Simulation summary

[r2SCAN on r2SCAN+rVV10 geometries] clean Rh(111), Co atom (bonded to H, 4 C and Co, and to Rh of the surface) of intact adsorbed dicobalt hexacarbonyl tert-butylacetylene, coverage 1.01 per nm² (remark: partly dissociated, with a bond stretched by over 18%; at best metastable, as a reacted form is lower): Co Bader charge (ground state) = 0.54 e, final-state partial charge on Co from Bader analysis, including the charge of the core hole = 0.40 e, ΔN_Bader of the adsorbate (core-hole state minus ground state, overestimates charge transfer) = 0.98
[DD-r2SCAN] cubic Y2O3 [Ia-3], F on O's site next to Zr on Y's site, in its lowest form at each charge (remark: not checked against measurements): relaxation volume of the defect with charge +1, electron chemical potential at the VBM = -2.5 Å^3, Ω_rel for q = +1 with E_F at the conduction-band minimum = 2.2 Å^3
[r2SCAN on r2SCAN+rVV10 geometries] pristine C54 TiSi2(001), Br atom (bonded to 2 Ti of the surface) of adsorbed atomic Br, coverage 0.64 per nm² (remark: the thin slab distorts; the surface is metastable, as it has a lower form; includes a rearrangement of the slab; a bond of the surface opens): Br Bader charge (ground state) = -0.65 e, final-state partial charge on Br from Bader analysis, including the charge of the core hole = -0.05 e, ΔN_Bader of the adsorbate (core-hole state minus ground state, overestimates charge transfer) = 0.40
[r2SCAN] diamond cubic Si [Fd-3m], Bi on Si's site next to interstitial Ni, net spin 0 μB at charge +1 and 1 μB at charge 0 (remark: the pair isn't bound at some charges; depends on the cell's size; such barriers missed their lab check, and real ones can be far lower): classical thermal barrier for electron capture from the 1D configuration-coordinate model, starting charge state +1 = 0.12 eV, Marcus electron-capture barrier, q = +1 = 0.06 eV
[HSE06] GaN (gallium(III) nitride), Zn_Ga-Fe_Ga associate, charge 0, spin 2, about C1 symmetry, nucleus: Zn with 4 N at 1.99 to 2.13 Å, part of the defect, 3.19 Å from the atom with the most spin (remark: the isotropic part lacks core polarization): ⁶⁷Zn principal hyperfine coupling constant (smallest in magnitude) = 6.10 MHz, zinc-67 hyperfine interaction along the principal axis of intermediate coupling strength = 7.22 MHz, principal component of A(⁶⁷Zn) with the largest absolute value = 8.25 MHz
[r2SCAN] amorphous indium zinc oxide with an atomic In:Zn ratio of 5:1, O atom (bonded to 4 In; 3.06 Å from the defect) at an O vacancy holding one H (charge -1; as H on metal; the missing O was bonded to 4 In; nearest metals In at 1.9 Å, In at 2.0 Å, In at 2.3 Å, In at 2.9 Å and Zn at 3.7 Å) (remark: such values missed their lab check; a learned potential made the glass; it may ionize in a larger cell; metals trap two of the electrons, and in HSE06 such forms are almost never as stable as charge +1): oxygen-17 quadrupolar coupling C_Q = 2.39 MHz, electric field gradient asymmetry parameter = 0.30
[PBEsol] low-cristobalite SiO2(101) (single-silanol coverage: 4.9 nm⁻²), band of the Si-O stretch of OH bonded to Si (mixed with the bend of OH bonded to Si; motion of the slab's own bonds; one mode per cell) at the reacting site before the step Hf-O-H* + Hf(NMe2)4 → Hf-O-Hf(NMe2)3* + HNMe2 (earlier: HfCl4 binds at O-H and loses Cl as HCl, then H2O replaces the grafted group's Cl with OH, releasing HCl (three times)), 1.6 nm² cell (remark: not checked against measurements): per-cell infrared absorption intensity for light polarized normal to the surface = 35 km/mol
[HISS] a regular C-C bond with added H and OH near the interface of SiO2 on the polar faces of 4H-SiC (model 4), 1.1 Å into the 4H-SiC from interface 1, the Si face, (0001), of 4H-SiC against SiO2 (remark: one site in one model; the defect moves or rebonds away from this site; a lower structure may be missing; its depth differs with its charge; not checked against measurements): binding energy (positive if bound) relative to a free H atom and a free OH radical (charge +1 before and after) = 5.02 eV